Simulation summary

HSE06 on r²SCAN geometries run on low-density amorphous InGaZnO4 (5.24 g/cm³), In atom (bonded to 6 O at 2.14 to 2.29 Å), defect-free quenched configuration #6 (remark: such values missed their lab check, which had only other elements; a learned potential made the glass) finished: ¹¹⁵In nuclear quadrupole coupling constant (C_Q) = 106 MHz